Computed values

formula	system	theory	remark	log10 of the reverse rate constant in s⁻¹ at 300 °C, per site at unit coverages
the reaction AlI2* → AlI* + I* on Al-terminated NiAl(100)	-	harmonic transition-state theory on r²SCAN+rVV10//rev-vdW-DF2	the same calculation in rev-vdW-DF2 missed its lab check on barriers	5.5
the reaction TaCl* → Ta* + Cl* on Si-terminated TaSi2(10-12) precovered with 15.7 Si per nm²	1.53 nm² cell	harmonic transition-state theory on optB88-vdW//rev-vdW-DF2	the same calculation in rev-vdW-DF2 missed its lab check on clean surfaces' barriers; the surface itself rearranges; the layer rearranges into a lower form than its reference; an adsorbed state may be short-lived; the layer has a lower arrangement that the search missed; the layer rearranges into a higher form than its reference, and a lower one may exist; the layer is metastable; only an estimate, as no saddle converged	8.4